First-principles data

formula & symmetry & functional & result \\
\hline
rhombohedral CdBa$_4$S$_5$ & R$\bar{3}$m & HSE06 & calculated bandgap 3.0 eV \\
cubic Al$_2$CoLi & Fm$\bar{3}$m & r²SCAN & mean atomic volume 12 Å³/atom \\
tetragonal CrCsBrCl$_2$ & P4/mbm & r2SCAN+U+rVV10 & calculated lowest direct bandgap 1.03 eV \\
AgF3 & C2/c & r²SCAN & crystal density 4.73 g/cc; cohesion energy 2.52 eV atom⁻¹ \\